Computed values

PET-MAD-S 1.6 (machine-learned potential) predicts that La3YO6 in Cm has an energy of mixing from La2O3 and Y2O3 in the P-3m1 structure of 21.39 meV/atom.